DFT results

[PBEsol] wurtzite Al0.75Sc0.25N with B on 4.17% of the cation sites, stress-free, one quasi-random Al34Sc12B2N48 cell, uniform polarization reversal through the layered hexagonal structure: spontaneous polarization P_s (half the switched charge along c) = 115.8 μC/cm2
[r2SCAN+rVV10] wurtzite AlN containing 8.33 at.% yttrium relative to total cations, stress-free, one quasi-random Al44Y4N48 cell, uniform polarization reversal through the layered hexagonal structure: spontaneous polarization P_s (half the switched charge along c) = 126.9 μC/cm2, average anion displacement relative to the cations = 1.159 Å, effective anion charge averaged over the switching path = -2.98 e
[LDA] wurtzite GaN containing 8.33 at.% scandium relative to total cations, (0001) film at -1% biaxial strain, one quasi-random Ga44Sc4N48 cell, uniform polarization reversal through the layered hexagonal structure: spontaneous polarization P_s (half the switched charge along c) = 137.1 μC/cm2
[LDA] wurtzite AlN containing 33.3 at.% scandium relative to total cations, (0001) film at +1% biaxial strain, one quasi-random Al32Sc16N48 cell, uniform polarization reversal through the layered hexagonal structure: spontaneous polarization P_s (half the switched charge along c) = 99.8 μC/cm2
[r2SCAN+rVV10] wurtzite AlN with 8.33% Zn on the cation sublattice and 8.33% O on the anion sublattice, stress-free, one quasi-random Al44Zn4N44O4 cell, uniform polarization reversal through the layered hexagonal structure: spontaneous polarization P_s (half the switched charge along c) = 131.1 μC/cm2, average anion displacement relative to the cations = 1.191 Å, effective anion charge averaged over the switching path = -2.88 e
[LDA] wurtzite-type GaN with Sc substituting 25% of the cations in c-axis-oriented columns, stress-free, Ga36Sc12N48 cell, uniform polarization reversal through the layered hexagonal structure: spontaneous polarization P_s (half the switched charge along c) = 123.2 μC/cm2
[PBEsol] wurtzite GaN with Sc on 41.7% of the cation sites, (0001) film at +1% biaxial strain, one quasi-random Ga28Sc20N48 cell, uniform polarization reversal through the layered hexagonal structure: spontaneous polarization P_s (half the switched charge along c) = 105.4 μC/cm2
[PBEsol] wurtzite-type Al₀.₆₇Sc₀.₃₃N substituted with zinc on 6.25% of the cation sites and compensating nitrogen vacancies on 2.08% of the nitrogen sites, stress-free, one quasi-random Al29Sc16Zn3N47 cell, uniform polarization reversal through the layered hexagonal structure: spontaneous polarization P_s (half the switched charge along c) = 104.4 μC/cm2
[PBEsol] wurtzite GaN containing 58.3 at.% scandium relative to total cations, stress-free, one quasi-random Sc28Ga20N48 cell, uniform polarization reversal through the layered hexagonal structure: spontaneous polarization P_s (half the switched charge along c) = 69.1 μC/cm2
[r2SCAN+rVV10] wz-AlN with B on 25% of all cation sites, added plane by plane to adjacent (0001) layers, stress-free, Al36B12N48 cell, uniform polarization reversal through the layered hexagonal structure: spontaneous polarization P_s (half the switched charge along c) = 147.9 μC/cm2, average anion displacement relative to the cations = 1.216 Å, effective anion charge averaged over the switching path = -2.97 e
[r2SCAN+rVV10] wurtzite AlN, stress-free, uniform polarization reversal through the layered hexagonal structure: spontaneous polarization P_s (half the switched charge along c) = 135.0 μC/cm2, average anion displacement relative to the cations = 1.177 Å, effective anion charge averaged over the switching path = -2.97 e
[r2SCAN+rVV10] wurtzite Al₀.₆₇Sc₀.₃₃N containing 16.7 at.% gallium relative to total cations, (0001) film at -1% biaxial strain, one quasi-random Al24Sc16Ga8N48 cell, uniform polarization reversal through the layered hexagonal structure: spontaneous polarization P_s (half the switched charge along c) = 118.9 μC/cm2, average anion displacement relative to the cations = 1.155 Å, effective anion charge averaged over the switching path = -2.98 e